First-principles data

YbRhAl [Pnma] / r²SCAN / Yb 5d orbital occupancy per atom: 1.9 / band center ε_5d − E_F of occupied Yb states: -2.96 eV / Yb 4f orbital occupancy per atom: 13.6 / band center ε_4f − E_F of occupied Yb states: -0.35 eV / Rh 4d orbital occupancy per atom: 8.5 / band center ε_4d − E_F of occupied Rh states: -2.61 eV
C4H8CuF2N2O2 [P2_1/c] / r2SCAN+rVV10 / C 2p orbital occupancy per atom: 2.4 / C 2p-band center vs. VBM (occupied states): -5.76 eV / O 2p orbital occupancy per atom: 5.0 / O 2p-band center vs. VBM (occupied states): -5.70 eV / F 2p orbital occupancy per atom: 5.7 / F 2p-band center vs. VBM (occupied states): -4.28 eV